DFT results

Task: estimate the DFT (LDA) result for a neutral vacancy on the Ca sublattice in CaMgRh2Ge2 (C2/m) (24-atom simulation cell).
Answer: electronic density of states near the Fermi level (within about 0.4 eV) 0.472 states/eV per atom